First-principles data

r2SCAN meta-GGA gives Fe₂Y₃C₃ (I4/mmm) a total magnetic moment per atom of 0.00 Bohr magnetons per atom.
GGA-PBE predicts that AgMg₇ (Im-3m) has a total magnetic moment per atom of 0.00 Bohr magnetons per atom.
r2SCAN meta-GGA predicts that ReCaO₃ (R-3) has a total magnetic moment per atom of 0.00 Bohr magnetons per atom.
r²SCAN+U predicts that NaFe(SO4)F (C2/c) has a total magnetic moment per atom of 0.00 Bohr magnetons per atom.
r2SCAN meta-GGA predicts that Mn2RuRh (Fm-3m) has a total magnetic moment per atom of 0.00 Bohr magnetons per atom.
r2SCAN meta-GGA predicts that GaZr₂C (P6₃/mmc) has a total magnetic moment per atom of 0.00 Bohr magnetons per atom.
r²SCAN+rVV10 predicts that Sn2C8(P2O7) (P-3) has a total magnetic moment per atom of 0.00 Bohr magnetons per atom.
r2SCAN meta-GGA predicts that MnZrGe (P-62m) has a total magnetic moment per atom of 0.96 Bohr magnetons per atom.
r²SCAN+U gives TiAgF₆ (P2₁/c) a total magnetic moment per atom of 0.00 Bohr magnetons per atom.
PBE+U predicts that VMnNiO₅ (C2/c) (remark: the magnetic order is undecided) has a total magnetic moment per atom of 0.50 Bohr magnetons per atom.
GGA-PBE gives hP16-WB₃ a total magnetic moment per atom of 0.00 Bohr magnetons per atom.
r2SCAN meta-GGA gives Th₂BaS₅ (I4/mcm) a total magnetic moment per atom of 0.00 Bohr magnetons per atom.
r2SCAN meta-GGA gives Mn6FeAlSi2 (Cmcm) a total magnetic moment per atom of 0.00 Bohr magnetons per atom.
r²SCANh gives PbF₂ (P6₃mc) a total magnetic moment per atom of 0.00 Bohr magnetons per atom.
r²SCAN+rVV10 predicts that CsGaTe3 (P21/c) has a total magnetic moment per atom of 0.00 Bohr magnetons per atom.
r2SCAN meta-GGA gives In₂Y (Imma) a total magnetic moment per atom of 0.00 Bohr magnetons per atom.
r2SCAN meta-GGA gives PtNi₅Ti₂ (Ama2) a total magnetic moment per atom of 0.00 Bohr magnetons per atom.
r2SCAN meta-GGA predicts that AlFeU (P-62m) has a total magnetic moment per atom of 0.22 Bohr magnetons per atom.
HSE06 hybrid DFT gives YLi₂NaSb₂ (P6₃/mmc) a total magnetic moment per atom of 0.00 Bohr magnetons per atom.
r2SCAN meta-GGA predicts that RuKO₃ (R-3) has a total magnetic moment per atom of 0.00 Bohr magnetons per atom.
r²SCAN+rVV10 gives PbBaF₄ (P4/mmm) a total magnetic moment per atom of 0.00 Bohr magnetons per atom.
r2SCAN meta-GGA predicts that FeLaO₄ (I4₁/amd) has a total magnetic moment per atom of 0.00 Bohr magnetons per atom.
r²SCAN+rVV10 predicts that SnHfF₈ (C2/c) has a total magnetic moment per atom of 0.00 Bohr magnetons per atom.
r²SCAN+rVV10 gives Sr2MnOsO6 (I4/m) a total magnetic moment per atom of 0.00 Bohr magnetons per atom.
r2SCAN meta-GGA predicts that CaO₄ (P4/mmm) has a total magnetic moment per atom of 0.00 Bohr magnetons per atom.
r2SCAN meta-GGA predicts that P₄O₈ (C2/c) has a total magnetic moment per atom of 0.00 Bohr magnetons per atom.
r2SCAN meta-GGA predicts that CrMgP (Pnma) has a total magnetic moment per atom of 0.00 Bohr magnetons per atom.
r2SCAN meta-GGA predicts that UFe₂O₆ (P2₁) has a total magnetic moment per atom of 0.00 Bohr magnetons per atom.
GGA-PBE gives CrAgTl₂F₆ (Fm-3m) a total magnetic moment per atom of 0.00 Bohr magnetons per atom.
r2SCAN meta-GGA predicts that HgPd (Cmcm) has a total magnetic moment per atom of 0.00 Bohr magnetons per atom.
r2SCAN meta-GGA gives Fe₃MnB (Amm2) a total magnetic moment per atom of 0.00 Bohr magnetons per atom.
r²SCAN+rVV10 gives Rb2AgPS4 (Ibam) a total magnetic moment per atom of 0.00 Bohr magnetons per atom.